Calculated properties

Formula  Space group  System  Theory  Remark  Result  experimental value
Y2NBi  P4/nmm  (100) facet, slab thickness = 9.0 Å  r2SCAN+rVV10  -  calculated energy gap 0.46 eV  -
BiTl2Na2Cs2Sb  Pm  -  LAK  doubtful: it includes the strain energy of another functional's geometry  enthalpy of mixing ΔH_mix from the R3m end members CsNaTlBi and CsNaTlSb 0.828 meV/atom  -
TaHfVC3  I4mm  -  SevenNet-l3i5 (machine-learned potential)  without LO-TO splitting  highest Γ-point phonon frequency 776 1/cm  -
BiNiLa  F-43m  (110) facet, slab thickness = 11.7 Å  DFT-HSE06  -  calculated smallest valence-to-conduction band gap at the same k-point 0.439 eV  -
CsRbC2O2  Cmcm  -  DFT-PBEsol  doubtful  directionally averaged hole effective mass (harmonic mean) 2.663 m_0  -
α-germanium selenide  Pnma  Bi at the Se position (Bi(Se)), 1 in every 16 substituted  r2SCAN+rVV10  -  lattice parameter a 10.94 angstrom; lattice constant b 3.802 angstrom; lattice parameter c 4.614 angstrom; average distance from the dopant site to its 3 nearest neighbors 2.795 angstrom; volume change per atom 0.808 %  -
LaB4C4  P-6m2  -  DFT-PBEsol  doubtful: the cell and its end members may not have kept one structure  enthalpy of mixing ΔH_mix from the P6/mmm end members LaC8 and LaB8 -322.6 meV/atom  -
A15 tungsten  -  (110) facet, slab thickness = 8.0 Å  HSE03  -  WF 4.55 eV  W (Im-3m): work function = 5.25 eV ((110) face, clean surface before Cs exposure)
AlIrTa  P-62m  -  OFR2  doubtful: it includes the strain energy of another functional's geometry  E_form -0.67 eV atom⁻¹  -
TaCrSr2O6  I4/m  neutral O vacancy defect (v(O)) (4-fold site), supercell of 30 atoms  HISS  not the ground state  calculated largest Eg near the Fermi energy 1.812 eV; calculated E_LUMO − E_HOMO 1.812 eV; net μ_spin per cell 9 Bohr magnetons; largest local magnetic moment (spin contribution) 3.044 Bohr magnetons  -
InSiTe3  C2/m  -  HSE06+D3  -  average interlayer spacing 7.421 angstrom  -
Zn8NbZr2Hf  Cm  neutral Zr vacancy defect (v(Zr)) (next to 1 Nb, 12 Zn and 3 Zr), 36-atom cell, chemical potentials of the pure elements  DFT-HSE06  doubtful: it includes the strain energy of another functional's geometry  E_form 1.75 eV  -
GaPdCaSr  C2  In at the Ga position (In(Ga)), 1 in every 7 substituted  DFT-HSE06  -  near-Fermi-level density of states (DOS, window half-width ≈ 0.4 eV) 0.496 states/eV per atom  -
Ir2WTi3  P4/mmm  -  PET-OMat-S (machine-learned potential)  -  K0 207 GPa  -
Sr2AlGeP  P21/m  (010) surface, 8.5 Å film  DFT-r2SCAN  -  valence band maximum below the vacuum level 2.88 eV  -
PdF4 (palladium tetrafluoride)  Fdd2  O at the F position (O(F)) (1-fold site), dopant: O, 3.12%  r2SCAN+rVV10  -  calculated largest Eg near the Fermi energy 0.530 eV; calculated E_LUMO − E_HOMO 0.478 eV  -
Sn2InPd2RhY3  Cm  neutral Pd interstitial (Pd(i)), supercell of 27 atoms  DFT-PBEsol  -  near-Fermi-level density of states (DOS, window half-width ≈ 0.4 eV) 0.495 states/eV per atom  -
ordered PbS0.25Se0.75  Pmm2  neutral Cu interstitial (Cu(i)), 32-atom cell, chemical potentials of the pure elements  r2SCAN+rVV10  -  E_form 1.35 eV  -
CuAu3La4  Pmm2  -  DFT-r2SCAN  -  near-Fermi-level density of states (DOS, window half-width ≈ 0.4 eV) 0.800 states/eV per atom  -
V6BC3  C2/m  -  MACE-MPA-0 (machine-learned potential)  -  GH 102.9 GPa; E_VRH 275.9 GPa; max. Γ phonon freq. (computed cell) 610.0 1/cm; enthalpy of mixing ΔH_mix from the Cmcm end members V3C2 and V3B2 32.70 meV/atom; Hill-averaged Poisson ratio 0.340; polycrystalline longitudinal sound velocity 8.507 km s⁻¹  -
Bi4Y5Se  I4/m  (100) facet, slab thickness = 9.7 Å  DFT-PBEsol  -  specific surface energy 0.81 J/m^2  -
Cd3PbS4  Cm  (010) facet, slab thickness = 4.2 Å  DFT-r2SCAN  doubtful: this method may have relaxed the cell to another structure than the given one  specific surface energy 0.31 J/m^2  -
Ni7Sn8  P2/m  neutral Sn interstitial, 30-atom cell  DFT-PBEsol  -  near-Fermi-level density of states (DOS, window half-width ≈ 0.4 eV) 0.381 states/eV per atom  -
GaV2C  P63/mmc  Hg at the Ga position (Hg(Ga)), 1 in every 8 substituted  DFT-HSE06  -  near-Fermi-level density of states (DOS, window half-width ≈ 0.4 eV) 0.405 states/eV per atom  -